Q: What does PBE0-D3(BJ) on r2SCAN+rVV10 geometries give for the reaction As-As + HF → As-F + H-As of one molecule with one As-As bond in amorphous As2Se3 (at one 2.46 Å bond picked as typical, with the attacked As bonded to 2 Se and 1 As, and the leaving As to 2 Se and 1 As at angles of 88° and 105° to the bond) (remark: not checked against measurements; a learned potential made the glass)?
A: The energy of the molecule beside the bond before it reacts (relative to the free gas and the empty glass) is -0.40 eV.

Task: estimate the PBE0-D3(BJ) on r2SCAN+rVV10 geometries result for the reaction Ti-O + NH3 → Ti-NH2 + H-O of one molecule with one Ti-O bond in amorphous SrTiO3 (at one 1.92 Å bond picked as typical, with the attacked Ti bonded to 5 O, and the leaving O to 3 Ti and 2 Sr at angles of 84°, 92°, 102° and 114° to the bond) (remark: not checked against measurements; a learned potential made the glass; other bonds change too; the search is unsure in glasses with a metal).
Answer: energy of the molecule beside the bond before it reacts (relative to the free gas and the empty glass) 0.81 eV

Task: estimate the rev-vdW-DF2 on r2SCAN+rVV10 geometries result for the reaction Zn-O + NH3 → Zn-NH2 + H-O of one molecule with one Zn-O bond in vitreous ZnSnO3 (at one 1.96 Å bond picked for a low product, with the attacked Zn bonded to 4 O, and the leaving O to 3 Zn and 1 Sn at angles of 98°, 109° and 148° to the bond) (remark: not checked against measurements; a learned potential made the glass; other bonds change too; the search is unsure in glasses with a metal; includes a lasting rearrangement of the glass).
Answer: energy of the molecule beside the bond before it reacts (relative to the free gas and the empty glass) 0.89 eV

Task: estimate the r2SCAN+rVV10 result for the reaction Hf-O + HBr → Hf-Br + H-O of one molecule with one Hf-O bond in vitreous Hf2Si2O5N2 (at one 2.02 Å bond picked for a low transition state, with the attacked Hf bonded to 3 O and 2 N, and the leaving O to 1 Si and 1 Hf at an angle of 104° to the bond) (remark: not checked against measurements; a learned potential made the glass; the search is unsure in glasses with a metal).
Answer: energy of the molecule beside the bond before it reacts (relative to the free gas and the empty glass) 0.41 eV

Q: What does PBE0-D3(BJ) on r2SCAN+rVV10 geometries give for the reaction Si-OH + HBr → Si-Br + H2O of one molecule with one Si-OH bond in OH-containing amorphous SiO2 (OH/Si molar ratio 1/6, cell composition Si36O75H6) (at one 1.62 Å bond selected for low product energy, attacked Si coordinated by 4 O, leaving O by 1 H and 1 Si, Si–O–H angle 118°) (remark: not checked against measurements; the glass is a bond-switching model)?
A: The energy of the molecule beside the bond before it reacts (relative to the free gas and the empty glass) is -0.59 eV.

Q: What does r2SCAN on r2SCAN+rVV10 geometries give for the reaction W-O + HF → W-F + H-O of one molecule with one W-O bond in amorphous WO3 (at one 1.69 Å bond picked as typical, with the attacked W bonded to 6 O, and the leaving O to 1 W) (remark: not checked against measurements; a learned potential made the glass; its cells are open ones, with large voids; the search is unsure in glasses with a metal)?
A: The energy of the molecule beside the bond before it reacts (relative to the free gas and the empty glass) is -0.35 eV.

Task: estimate the PBE0-D3(BJ) on r2SCAN+rVV10 geometries result for the reaction Si-CH3 + HBr → Si-Br + CH4 of one molecule with one Si-CH3 bond in organosilicate glass (SiCOH) with CH3/Si = 1 (Si22C22O33H66 model) (1.85 Å bond selected for a low-energy activated complex, first shell of 2 O and 2 C for the attacked Si, 3 H and 1 Si for the leaving C, Si–C–neighbor angles 111°, 111°, 113°) (remark: not checked against measurements; the glass is a bond-switching model).
Answer: energy of the molecule beside the bond before it reacts (relative to the free gas and the empty glass) -0.34 eV

Q: What does rev-vdW-DF2 on r2SCAN+rVV10 geometries give for the reaction Si-H + H2 → Si-H + H2 of one molecule with one Si-H bond in hydrogenated amorphous silicon carbonitride (a-SiCN:H, 21 at.% H, Si46N32C26H28 cell) (local environment of one 1.49 Å bond selected for an energetically low transition state: target Si linked to 1 H, 1 N and 2 C, outgoing H to 1 Si) (remark: not checked against measurements; the glass is a bond-switching model; this glass's gap and easiest reactions may be those of defects)?
A: The energy of the molecule beside the bond before it reacts (relative to the free gas and the empty glass) is -0.18 eV.